Calculations on a sheet of FeCoO4 (+4% biaxial strain in its plane) with CHGNet 0.3.0 (machine-learned potential) yield an energy relative to the unstrained cell of 14.67 meV/atom and a mean in-plane stress, positive in tension of 2.695 N/m.
Calculations on pretulite (scandium(III) phosphate) ([110] axis strained uniaxially by -0.75%) with PET-MAD-S 1.6 (machine-learned potential) yield an energy relative to the unstrained cell of 0.191 meV/atom and a uniaxial stress, positive in tension of -0.806 GPa.
Calculations on ordered MgS0.5Te0.5 in P3m1, #156 (+2% biaxial strain parallel to (0001), zero out-of-plane strain) with PBEsol yield an energy relative to the unstrained cell of 6.499 meV/atom and a mean in-plane stress, positive in tension of 1.816 GPa.
With PET-MAD-S 1.6+D3(BJ) (machine-learned potential), we obtain for ordered Sc0.8In0.2N in R-3m, #166 (+2.4% biaxial strain parallel to (0001), zero out-of-plane strain) an energy relative to the unstrained cell of 19.99 meV/atom and a mean in-plane stress, positive in tension of 11.05 GPa.
Calculations on ordered NbAs0.25P0.75 in C2, #5 (biaxial ε_∥ = +1%, (001) plane) with PET-OMAD-S (machine-learned potential) yield an energy relative to the unstrained cell of 3.692 meV/atom and a mean in-plane stress, positive in tension of 3.617 GPa.
With PBEsol, we obtain for Ta2Nb2WC5 in R-3m, #166 (biaxial ε_∥ = -1%, (0001) plane) an energy relative to the unstrained cell of 4.327 meV/atom and a mean in-plane stress, positive in tension of -6.214 GPa.
With PET-MAD-S 1.6 (machine-learned potential), we obtain for δ-AuSn in P6_3/mmc, #194 (biaxial ε_∥ = -4.5%, (11-20) plane) an energy relative to the unstrained cell of 31.56 meV/atom and a mean in-plane stress, positive in tension of -5.391 GPa.
Calculations on Ge2Ga2Te5 in P-3m1, #164 (+2.4% biaxial strain parallel to (0001), zero out-of-plane strain) with r2SCAN+rVV10 (remark: doubtful) yield an energy relative to the unstrained cell of 10.10 meV/atom.